Calculations on the (11-20) 180° domain boundary of R3c LiNb₀.₁₃₆Ta₀.₈₆₄O₃ (the Y wall, one random arrangement of 220 sites) with r2SCAN+rVV10 (remark: not checked against measurements) yield a wall energy of 91 mJ/m² and a mean barrier for the wall to move one step, held flat of 28 mJ/m².
Calculations on a Cl atom (bonded to 3 Mo of the surface) of reacted SiMe3Cl (split into C3H9Si (on O) and Cl (on Mo)) on 0.5 ML O(3-fold hollow)/Mo(110)-(2×1) (0.89 nm⁻² coverage) with r2SCAN+rVV10 (remark: other products may be lower) yield a shortest bond length Cl-Mo (to the surface) of 2.48 Å, a longest bond length Cl-Mo (to the surface) of 2.67 Å and a height above the adsorbate-free surface's top heavy atom of 0.8 Å.